DFT results

Within GGA-PBEsol, LaAu$_{3}$Cu$_{2}$ intermetallic (P6/mmm) is found to have an electronic density of states near the Fermi level (within about 0.2 eV) of 0.671 states/eV per atom, an isotropic shear modulus μ (Hill approximation) of 37.17 GPa, a modulus of elasticity (Hill average) of 101.7 GPa, a single-crystal elastic constant C11 of 170.6 GPa, a single-crystal elastic constant C12 of 102.0 GPa and a single-crystal elastic constant C13 of 106.0 GPa.
strontium silver phosphide (SrAgP) (P-6m2) was studied in GGA-PBEsol, where its electronic density of states near the Fermi level (within about 0.2 eV) equals 0.203 states/eV per atom, its avg. Fermi velocity v$_{F}$ equals 3.604 10⁵ m/s, its isotropic shear modulus μ (Hill approximation) equals 35.90 GPa, its modulus of elasticity (Hill average) equals 90.70 GPa, its single-crystal elastic constant C11 equals 140.7 GPa and its single-crystal elastic constant C12 equals 59.48 GPa.
Within TM, B2 PdCu (Pm-3m) ((111) biaxial strain, ε = -0.5%) is found to have an electronic density of states near the Fermi level (within about 0.2 eV) of 0.952 states/eV per atom, an avg. Fermi velocity v$_{F}$ of 3.152 10⁵ m/s, an E$_{strain}$ of 0.947 meV atom⁻¹ and a mean in-plane normal stress in the tension-positive convention of -1.619 GPa.
Experiment gives unstrained FePt3 (Cu3Au type, Pm-3m) an ordered moment of 3.3 μB (for Fe, 0 K, saturation moment). L12 FePt3 (Pm-3m) (-1.6% biaxial strain in the (001) plane) was studied in HSE (remark: not the ground state), where its electronic density of states near the Fermi level (within about 0.2 eV) equals 0.342 states/eV per atom, its spin polarisation near the Fermi level equals -17.99 %, its largest single-site spin moment (m$_{max}$) equals 3.833 μ_B, its E$_{strain}$ equals 7.837 meV atom⁻¹ and its mean in-plane normal stress in the tension-positive convention equals -5.418 GPa.